First-principles data

According to DFT (r2SCAN), SrAg2RuF8 in No. 10 has a first-order pressure coefficient of the electronic gap of -29.9 meV/GPa, a computed volumetric deformation potential of the energy gap of 1.27 eV, a computed derivative of the smallest direct gap with respect to ln V of 1.22 eV, a d ln μ/d ln V of the magnetic moment μ of 0.24 and an inverse volume compressibility of 42.7 GPa. At the DFT (r2SCAN) level, Mg2Co5AlB2 in No. 127 shows a magnitude of C_Q(Al) of 1.88 MHz, a highest nuclear quadrupole resonance frequency of aluminum of 0.563 MHz, an EFG V_zz (B) of 0.26 ×10²¹ V/m², a (V_xx − V_yy)/V_zz at the B site of 0.04, a magnitude of C_Q(B) of 0.258 MHz and a highest nuclear quadrupole resonance frequency of boron of 0.129 MHz. According to DFT (r2SCAN), Ca4YS5 in No. 139 has a Bader volume averaged over Ca sites of 13.1 Å³, a Bader volume averaged over Y sites of 15.8 Å³ and a Bader volume averaged over S sites of 31.4 Å³. According to DFT (r2SCAN), Mg2PdAu in P4/mmm has a magnitude of C_Q(Pd) of 26.8 MHz and a highest nuclear quadrupole resonance frequency of palladium of 8.04 MHz. At the hybrid DFT (HSE06) level, RbNpO2(CO3) in Pmn21 shows a computed band gap E_g of 3.97 eV. According to DFT (r2SCAN), LiInSi in No. 216 has an E_f of -0.21 eV atom⁻¹. According to DFT (r2SCAN), La2FeRhSi4 in No. 38 has a mean atomic volume of 18.9 A^3/atom. According to r2SCAN+rVV10, Rb4Ge(P2S6)2 in C2/c has a number of electrons in occupied 4p states per Rb atom of 6.0, an occupied Rb 4p band center relative to the valence band maximum of -9.80 eV, a number of electrons in occupied 4s states per Ge atom of 1.2, an occupied Ge 4s band center relative to the valence band maximum of -10.32 eV, a number of electrons in occupied 4p states per Ge atom of 2.2 and a number of electrons in occupied 3p states per P atom of 2.9. According to DFT (r2SCAN), CrFeB3 in No. 63 has a density of states at the Fermi energy of 0.30 per eV per atom. At the DFT (r2SCAN) level, Sr8Rh2Pd in No. 2 shows a single-crystal elastic constant C44 of 8.9 GPa, a single-crystal elastic constant C55 of 8.4 GPa, a single-crystal elastic constant C66 of 11.5 GPa, a single-crystal elastic constant C14 of -1.6 GPa, a single-crystal elastic constant C15 of 0.2 GPa and a single-crystal elastic constant C16 of -0.1 GPa. At the DFT (r2SCAN) level, Rh2VSn in No. 139 shows a λ_dip (reflectance) of 580 nm and a reflectance at the local minimum of the reflection spectrum of 47 %. According to DFT (r2SCAN), HfTiRu in Amm2 has an absorptive part of the interband relative permittivity at 3 eV of 19 and an absorptive part of the interband relative permittivity at 5 eV of 12.